At the AM05 level, Al2Ba3 (P-3m1) shows an atomic volume of 39.9 Å^3/atom.

According to GGA-PBEsol, ordered Mg0.5Hg0.5S (R3m) has an atomic volume of 24.0 Å^3/atom.

According to GGA-PBEsol, ZnSrCs2I2Br4 (I4/mmm) has an atomic volume of 36.9 Å^3/atom.

According to r²SCAN+SOC, PdAg3 (Pm-3m) has an atomic volume of 16.6 Å^3/atom.

At the r²SCAN level, KLiIn2Se4 (I-4) shows an atomic volume of 29.7 Å^3/atom.

According to BLYP, Sn3Ge4S3Se4 (R3m) (remark: doubtful: it relaxed to a cell whose proportions differ from the given one's by over 8%) has an atomic volume of 27.7 Å^3/atom.

According to GGA-PBEsol, BeKP (P-6m2) has an atomic volume of 20.2 Å^3/atom.

According to GGA-PBEsol, Tl7Sn3 (C2/m) has an atomic volume of 28.0 Å^3/atom.